compound & space group & theory & result \\
\hline
rhombohedral bismuth tin selenide (Bi$_2$Sn$_3$Se$_6$) & R-3m, #166 & r2SCAN+rVV10 & V$_{zz}$(Bi) -1.39 ×10²¹ V/m²; bismuth electric field gradient (EFG) asymmetry parameter 0.00; absolute value of the nuclear quadrupole coupling constant of bismuth 14.2 MHz; highest Bi NQR frequency 2.37 MHz \\
monoclinic tantalum selenide (Ta$_2$Se$_3$) & C2/m, #12 & r2SCAN meta-GGA & first-neighbor distance r(Ta–Se) 2.58 Å \\
TlAgCrCl6 & C2 & r2SCAN+U+rVV10 shifted to the HSE06 gap & long-wavelength index of refraction 2.40; ion-clamped dielectric constant 5.75; index of refraction at 589 nm 2.34; birefringence in the long-wavelength limit 0.545; optical birefringence at 589 nm 0.772; optical absorption edge at 1 μm⁻¹ (direct transitions only) 1.05 eV \\
Ca2BeP2 & Cmc21 & r2SCAN meta-GGA & first-neighbor distance r(Be–P) 2.13 Å; first-neighbor distance r(Ca–P) 2.87 Å \\
monoclinic rubidium gadolinium oxide (Rb$_3$GdO$_3$) & C2/m, #12 & HSE06 hybrid DFT & computed direct band gap 3.39 eV \\
C3H10NO5P & P21/c & r2SCAN+rVV10 & first-neighbor distance r(H–O) 0.98 Å; first-neighbor distance r(H–N) 1.04 Å; first-neighbor distance r(C–H) 1.09 Å; first-neighbor distance r(C–O) 1.22 Å; first-neighbor distance r(H–P) 1.41 Å; first-neighbor distance r(P–O) 1.51 Å \\
monoclinic holmium cobalt germanide (Ho$_3$Co$_2$Ge$_4$) & C2/m, #12 & r2SCAN meta-GGA & Ge 4p orbital occupancy per atom 3.0; DOS-weighted average of E − E$_F$ over occupied Ge 4p states -3.12 eV \\
orthorhombic rubidium iridium oxide (RbIrO$_3$) & Cmcm, #63 & r2SCAN meta-GGA & total magnetic moment per atom 0.00 μ_B/atom \\
cubic Ba$_8$In$_3$ intermetallic & Pm-3m, #221 & r2SCAN meta-GGA & unscreened Drude plasma energy 1.50 eV; lowest plasmon excitation energy 7.41 eV; Q$_{LSP}$ (−ε′/ε″) at 633 nm 0.36; solar absorptance α$_s$ (opaque) 54 %; daylight transmittance of a 10 nm film 52 %; average interband dielectric loss factor ε″ over the 800–2500 nm band 18 \\
cubic iron cobalt nitride (Fe$_7$CoN$_2$) & Fm-3m, #225 & r2SCAN meta-GGA & first-neighbor distance r(Fe–N) 1.89 Å; first-neighbor distance r(Fe–Co) 2.67 Å; first-neighbor distance r(Fe–Fe) 2.67 Å \\
orthorhombic La$_3$Ru$_3$Zn$_8$ intermetallic & Immm, #71 & r2SCAN meta-GGA & ε′(633 nm) -7.8; optical dielectric constant (imaginary part, 633 nm) 20 \\
hexagonal Sc$_4$SiC$_2$Bi & P-6m2, #187 & r2SCAN meta-GGA & Sc 3d orbital occupancy per atom 1.7; Si 3p orbital occupancy per atom 3.0; DOS-weighted average of E − E$_F$ over occupied Si 3p states -1.99 eV; C 2p orbital occupancy per atom 3.5; DOS-weighted average of E − E$_F$ over occupied C 2p states -2.13 eV; Bi 6s orbital occupancy per atom 1.8 \\
monoclinic cesium strontium niobium selenide (CsSrNbSe$_4$) & P2$_1$/m, #11 & r2SCAN+rVV10 & mean net atomic charge of Cs from Bader analysis 0.82 e; mean net atomic charge of Sr from Bader analysis 1.54 e; mean net atomic charge of Nb from Bader analysis 1.68 e; mean net atomic charge of Se from Bader analysis -1.01 e \\
orthorhombic potassium beryllium scandium sulfide (KBeScS$_3$) & Cmcm, #63 & r2SCAN meta-GGA & first-neighbor distance r(Be–S) 2.08 Å; first-neighbor distance r(Sc–S) 2.57 Å; first-neighbor distance r(K–S) 3.22 Å \\
monoclinic manganese chromium oxide (MnCrO$_4$) & C2/m, #12 & r2SCAN+U & distance to the convex hull 85 meV/atom; mass per unit volume 3.65 g/cm³ \\
hexagonal BaCaSn intermetallic & P-62m, #189 & r2SCAN meta-GGA & V/N 38.3 Å3/atom \\
rhombohedral barium manganese iridium oxide (Ba$_2$MnIr$_3$O$_{12}$) & R-3m, #166 & r2SCAN meta-GGA & total magnetic moment per atom 0.11 μ_B/atom \\
CuC10N2H8Br4 & P-1 & r2SCAN+rVV10 & magnetic moment at the N site 0.05 μB; magnetic moment at the Cu site 0.54 μB \\
Ba3PuNb2O9 & P-3m1, no. 164 & r2SCAN+U & largest local spin moment inside an integration sphere 4.24 μB \\
C12H12N2O5SZn & P-1 & r2SCAN+rVV10 & distance to the convex hull 204 meV/atom; cohesive energy (E$_{coh}$) 4.91 eV/atom; mass per unit volume 1.89 g/cm³ \\
cubic YCuZnIn intermetallic & F-43m, #216 & r2SCAN meta-GGA & interband contribution to ε$_2$ at 3 eV 13; interband contribution to ε$_2$ at 5 eV 8.5 \\
tetragonal Sc$_4$Ni$_3$Zn intermetallic & P4/mmm, #123 & r2SCAN meta-GGA & Sc 3d orbital occupancy per atom 2.0; DOS-weighted average of E − E$_F$ over occupied Sc 3d states -1.99 eV; Ni 3d orbital occupancy per atom 8.9; DOS-weighted average of E − E$_F$ over occupied Ni 3d states -2.04 eV; Zn 3d orbital occupancy per atom 9.9; DOS-weighted average of E − E$_F$ over occupied Zn 3d states -7.44 eV \\
tetragonal ordered Sr$_{0.5}$Ca$_{0.5}$Mg & P4/mmm, #123 & r2SCAN meta-GGA & interband contribution to ε$_2$ at 3 eV 4.8; interband contribution to ε$_2$ at 5 eV 1.7 \\
monoclinic C$_{19}$H$_{18}$O$_2$ & Cc, #9 & r2SCAN+rVV10 & enthalpy of formation -0.13 eV/atom \\